| Compound | Symmetry | Method | Remark | net magnetic moment μ [Bohr magnetons per atom] |
|---|---|---|---|---|
| CaF2-type nickel disilicide | - | r2SCAN+rVV10 | - | 0.0 |
| Cu2Sn | P63/mmc, no. 194 | r2SCAN+rVV10 | - | 0.0 |
| Ni3CdN | Pm-3m, no. 221 | r2SCAN+rVV10 | - | 0.0 |
| K3ThSbO6 | R-3c, no. 167 | r2SCAN | - | 0.0 |
| AcCBr | C2/m, no. 12 | optB86b-vdW | - | 0.0 |
| Ba2As2O7 | Pnma | r2SCAN | - | 0.0 |
| ScAlCO | R-3m | r2SCAN | - | 0.0 |
| LaGeCl | R-3m, no. 166 | r2SCAN+rVV10 | - | 0.0 |
| ReFeP | Pnma, no. 62 | r2SCAN | - | 0.0 |
| Zr5Te4 | I4/m, no. 87 | r2SCAN | - | 0.0 |
| CsLaS2 | R-3m, no. 166 | r2SCAN+rVV10 | - | 0.0 |
| CrMn2SnC | P4/mmm, no. 123 | r2SCAN | - | 0.0 |
| AcRh | Pm-3m, no. 221 | r2SCAN+rVV10 | - | 0.0 |
| CsYSe2 | P63/mmc, no. 194 | r2SCAN+rVV10 | - | 0.0 |
| TaS2I2 | P-1, no. 2 | HSE06+D3 | - | 0.0 |
| Mg2Zr5N8 | Immm, no. 71 | r2SCAN | - | 0.0 |
| NdMgSnSb | P4/nmm, no. 129 | r2SCAN+rVV10 | 4f moments left out | 0.0 |
| UNiGa5 | P4/mmm, no. 123 | r2SCAN | - | 0.0 |
| AcCuAlSi2 | I4mm | r2SCAN | - | 0.0 |
| Cs3CdH5 | I4/mcm | r2SCAN+rVV10 | - | 0.0 |
| LuSc3N4 | R-3m | r2SCAN | - | 0.0 |
| KTh2ZrAs4 | R-3m, no. 166 | r2SCAN | - | 0.0 |
| URuSb2 | P4/nmm | r2SCAN | - | 0.0 |
| NaSi(CN2)N | Pca21, no. 29 | r2SCAN | - | 0.0 |
| LiSrAl4O6N | P31c | r2SCAN | - | 0.0 |
| NaGa2F7 | P1 | r2SCAN | - | 0.0 |
| NaMoSbO6 | P63, no. 173 | r2SCAN+U | - | 0.0 |
| NaAl2F7 | Imma, no. 74 | r2SCAN | - | 0.0 |
| orthorhombic nickel germanide | Pnma, no. 62 | PBEsol | - | 0.0 |
| NiAs-type PtSn | - | r2SCAN | - | 0.0 |
| Rb3LaF6 | P21/c, no. 14 | r2SCAN | - | 0.0 |
| NbRuAs | Ima2, no. 46 | r2SCAN | - | 0.0 |